First-principles data

We ran HSE06 on Nb on Hf's site next to Sr on Hf's site in monoclinic HfO2 in P21/c (charge -2, spin 1/2, about C1 symmetry, nucleus: Hf with 7 O at 2.07 to 2.26 Å, 3.43 Å from the atom with the most spin) and found that its net spin on the atom (in its Voronoi cell) is 0.005 electrons and its net d spin on the atom (in its PAW sphere) is 0.004 electrons.
When the (C_i + Pt_Si) complex in diamond cubic Si (total magnetization (μB): 0 for q = 0, 1 for q = -1, metastable minimum for q = -1) is calculated with r²SCAN (remark: the same atoms are lower as another defect; the spin is unsure; such values missed their lab check), the emission width at 0 K (electron capture at charge 0) is 0.08 eV and the emission width at 0 K (hole capture at charge -1) is 0.07 eV.
When the elementary step SiHCl3* → SiHCl2* + Cl* on the Si termination of TaSi2(10-12) at 6.5 nm⁻² I precoverage (slab cell with a surface area of 1.53 nm²) is calculated with harmonic transition-state theory on RPBE//rev-vdW-DF2 (remark: the surface itself rearranges; the layer rearranges into a higher form than its reference, and a lower one may exist; the search may have missed a lower arrangement of the layer), the log10 of the reaction probability per collision from the gas (300 °C, if the layer doesn't block it) is -40.2.
We ran HSE06 on an O vacancy close to the SiO2/Al0.25Ga0.75N interface for the two polar orientations of Al0.25Ga0.75N (amorphous SiO2 on Al0.25Ga0.75N(000-1) (N face), interface no. 2, 4.1 Å from the interface into the SiO2, site with 2 Si nearest neighbours) (remark: one site in one model) and found that its net spin moment (charge state 0) is 0.00 μB and its shortest distance across the vacancy, Si-Si (charge state 0) is 2.34 Å.
When gaseous SiCl(NH3) (name: amminechlorosilicon) is calculated with binary-encounter-Bethe (BEB) theory on G0W0 levels//ωB97X-D3(BJ) (remark: this method missed its lab check), the peak total electron-impact ionization cross section is 11.6 Å².
We ran PBEsol on HSE06 geometries on the (Ti_Hf + Sr_Hf) complex in ordered Hf0.5Zr0.5O2 in Pc (polar orthorhombic phase, Hf and Zr in alternate (001) planes, charge -1, spin 1/2, about C1 symmetry, nucleus: O with 1 O at 2.07 Å, 1 Hf at 2.08 Å, 1 Zr at 2.10 Å and 1 Sr at 2.33 Å, with the most spin) (remark: this charge is never the stable one) and found that its isotropic ¹⁷O hyperfine coupling a is -37.0 MHz, its axial ¹⁷O hyperfine coupling b (A∥ = a + 2b) is -78.1 MHz, its quadrupole coupling eQVzz/h of ¹⁷O is -7.54 MHz and its net spin on the atom (in its Voronoi cell) is 0.497 electrons.
When polar orthorhombic HfO2 (space group 29) with cation-site Sc at 12.5% and compensating O vacancies on 3.12% of the O sublattice (coherently strained (001) film, 0% biaxial, disorder represented by one Hf28Sc4O62 quasirandom cell, single ferroelectric domain, 1-axis long, 3-axis parallel to the fluorite-referenced polarization) is calculated with r2SCAN+rVV10 (remark: not checked against measurements), the elastic constant C44 is 82 GPa, the elastic constant C55 is 75 GPa and the elastic constant C66 is 113 GPa.
We ran PBEsol on rescaled r2SCAN geometries on one I atom captured by the Pt monovacancy in intermetallic PtAl2 in Fm-3m (remark: not checked against measurements; the lowest interstitial has a host atom off its site, which may take a high barrier to reach; in the undisturbed crystal it would dissolve less, bind to vacancies much more strongly and perhaps move faster) and found that its log10 of the vacancies per host atom needed to trap half of the I (100 °C) is -31.1, its log10 of the vacancies per host atom needed to trap half of the I (400 °C) is -17.1 and its log10 of the vacancies per host atom needed to trap half of the I (800 °C) is -10.6.